Relaxed structures from a DFT study of the gas-phase abstraction RhH(PF3)4 + CH3 → Rh(PF3)4 + CH4

They can include metastable forms and fragments. Learned potentials proposed many of the starting structures.

A free molecule (12 F, 1 H, 4 P and 1 Rh atoms, singlet), relaxed in ωB97X-D3(BJ):
18
pbc="F F F"
Rh 0.148 -0.078 0.207
F 1.381 -3.044 -0.382
P 1.406 -1.552 -0.844
F 1.209 -1.79 -2.38
F 2.957 -1.365 -0.844
F -1.486 -2.328 1.92
P -1.491 -0.831 1.475
F -2.97 -0.755 0.964
F -1.71 -0.2 2.886
F -1.894 -0.494 -2.303
P -1.075 0.573 -1.521
F -0.368 1.258 -2.726
F -2.206 1.616 -1.288
F 0.645 3.147 -0.121
P 1.034 1.877 0.709
F 0.808 2.466 2.138
F 2.586 2.048 0.662
H 1.027 -0.547 1.449

A free molecule (12 F, 4 P and 1 Rh atoms, doublet), relaxed in ωB97X-D3(BJ):
17
pbc="F F F"
Rh 0.321 -0.251 -0.166
F -2.046 -2.176 0.977
P -0.628 -2.218 0.313
F -0.945 -3.251 -0.819
F 0.049 -3.216 1.31
F 1.527 1.533 2.281
P 1.945 0.514 1.167
F 3.154 1.317 0.582
F 2.771 -0.467 2.064
F -0.843 1.668 -2.531
P 0.194 0.525 -2.259
F 1.437 1.187 -2.943
F -0.207 -0.418 -3.442
F -2.697 0.892 0.038
P -1.27 0.992 0.654
F -1.109 2.541 0.619
F -1.653 0.83 2.155

The products' complex (1 C, 12 F, 4 H, 4 P and 1 Rh atoms, doublet), relaxed in ωB97X-D3(BJ):
22
pbc="F F F"
Rh 0.018 0.439 -0.717
F 1.465 1.68 1.957
P 1.725 1.068 0.542
F 2.778 -0.01 0.953
F 2.72 2.154 0.018
F -2.362 -1.791 -0.344
P -1.075 -1.438 -1.161
F -1.65 -1.699 -2.589
F -0.317 -2.793 -0.977
F 1.129 2.295 -3.132
P 0.958 0.809 -2.679
F 2.422 0.335 -2.966
F 0.293 0.251 -3.978
F -1.397 3.053 0.614
P -1.588 1.526 0.338
F -2.038 1.105 1.775
F -3.005 1.588 -0.32
H 0.683 -1.958 1.717
C -0.015 -1.714 2.531
H 0.123 -2.431 3.353
H -1.049 -1.772 2.165
H 0.182 -0.696 2.898

The reactants' complex (1 C, 12 F, 4 H, 4 P and 1 Rh atoms, doublet), relaxed in ωB97X-D3(BJ):
22
pbc="F F F"
Rh 0.528 -0.569 -0.131
F 1.571 -3.561 -0.86
P 1.642 -2.066 -1.31
F 1.379 -2.281 -2.836
F 3.2 -1.946 -1.368
F -0.939 -2.825 1.695
P -0.983 -1.314 1.299
F -2.517 -1.205 1.019
F -0.98 -0.728 2.749
F -0.695 -0.307 -3.151
P -0.805 0.258 -1.704
F -0.727 1.774 -2.053
F -2.349 0.141 -1.537
F 1.328 2.647 -0.221
P 1.598 1.269 0.466
F 1.489 1.737 1.954
F 3.158 1.277 0.368
H 1.486 -1.166 0.99
C -1.826 2.192 1.145
H -1.378 2.069 2.132
H -2.738 1.648 0.89
H -1.441 2.955 0.465
